{"compound": "tetragonal GeIn2S2Te2", "space_group": "I-4m2, #119", "method": "r2SCAN", "electronic density of states near the Fermi level (within about 0.2 eV) [states/eV per atom]": 0.283}
{"compound": "rhombohedral MgGePBi", "space_group": "R3m, #160", "system": "+1.6% [1-100] uniaxial strain", "method": "PBE+SOC", "remark": "doubtful", "electronic density of states near the Fermi level (within about 0.2 eV) [states/eV per atom]": 0.388}
{"compound": "monoclinic Mo2TiHfSi4", "space_group": "Pm, #6", "method": "r2SCAN", "remark": "doubtful", "electronic density of states near the Fermi level (within about 0.2 eV) [states/eV per atom]": 0.266}
{"compound": "rhombohedral AlRh4Zr2Sb", "space_group": "R-3m, #166", "method": "WC", "electronic density of states near the Fermi level (within about 0.2 eV) [states/eV per atom]": 0.416}
{"compound": "orthorhombic Ti2TaSi6", "space_group": "C222, #21", "method": "PBEsol", "electronic density of states near the Fermi level (within about 0.2 eV) [states/eV per atom]": 0.299}
{"compound": "Cu3Au-type CdPt3", "method": "AM05", "electronic density of states near the Fermi level (within about 0.2 eV) [states/eV per atom]": 1.009}
{"compound": "NiSb2Te4", "system": "two-dimensional structure", "method": "PBE", "electronic density of states near the Fermi level (within about 0.2 eV) [states/eV per atom]": 0.768}
{"compound": "monoclinic NiPd3", "space_group": "C2/c, #15", "method": "LAK", "electronic density of states near the Fermi level (within about 0.2 eV) [states/eV per atom]": 0.687, "spin polarization near E_F [%]": -62.46, "largest atomic spin magnetic moment [μ_B]": 1.237}
{"compound": "rhombohedral Cd2SbCl", "space_group": "R-3m, #166", "method": "PW91", "electronic density of states near the Fermi level (within about 0.2 eV) [states/eV per atom]": 0.280, "average Fermi velocity [10⁵ m/s]": 6.745}
{"compound": "MoTaSe3Te", "system": "two-dimensional structure, -2% in-plane biaxial strain", "method": "PBEsol", "electronic density of states near the Fermi level (within about 0.2 eV) [states/eV per atom]": 0.658, "E(ε) − E(0) [meV atom⁻¹]": 7.105, "average in-plane stress (tensile positive) [N/m]": -1.744}
{"compound": "SnSTe", "system": "two-dimensional structure, -0.5% in-plane biaxial strain", "method": "LDA", "remark": "doubtful", "electronic density of states near the Fermi level (within about 0.2 eV) [states/eV per atom]": 0.274}
{"compound": "cubic lanthanum hexaboride", "space_group": "Pm-3m, #221", "system": "using the YB6 cell parameters", "method": "WC", "electronic density of states near the Fermi level (within about 0.2 eV) [states/eV per atom]": 0.123}